Computed values

We ran DFT-PBE on neutral H at an interstitial site (H_i) in tetragonal tungsten disilicide [I4/mmm] (27-site supercell, μ_W at the W-rich limit) (remark: doubtful: it includes the strain energy of another functional's geometry) and found that its E_form is 1.72 eV. When a neutral Zr-on-Hg antisite defect (Zr_Hg) (site 1 of 2) in ZrScHg6 [P-6m2] (24-site supercell, all Δμ = 0 relative to the elemental phases) is calculated with DFT-r2SCAN, the E_form is 0.16 eV. We ran SevenNet-l3i5 (machine-learned potential) on a neutral Te vacancy defect (v_Te) (next to 6 Bi) in GeBi2Sb2Te7 [P-3m1] (36-site supercell, all Δμ = 0 relative to the elemental phases) (remark: doubtful: it includes the strain energy of another functional's geometry) and found that its E_form is 1.12 eV. When a neutral Sn-on-Se antisite defect (Sn_Se) in stannite Cu2HgSnSe4 [I-42m] (32-site supercell, all Δμ = 0 relative to the elemental phases) is calculated with DFT-PBE, the E_form is 1.33 eV. When a neutral O vacancy defect (v_O) (site 2 of 2) in Ti3O [P-31c] (48-site supercell, μ_Ti at the Ti-rich limit) is calculated with DFT-PBE, the E_form is -0.10 eV. We ran DFT-PBEsol on neutral O at an interstitial site (O_i) in niobium monocarbide [I4/mmm] ((001) biaxial strain ε = -0.8%, 32-atom cell, Nb-rich limit) and found that its E_form is 2.07 eV. When a neutral Be-on-Ga antisite defect (Be_Ga) in ordered BeIr2Ga0.5Al0.5 [R-3m] (32-site supercell, all Δμ = 0 relative to the elemental phases) is calculated with DFT-PBEsol, the E_form is 0.10 eV. When a neutral H interstitial in HfRh3 [Pm-3m] (32-atom cell, Rh-rich) is calculated with PET-MAD-S 1.6 (machine-learned potential), the E_form is -0.44 eV.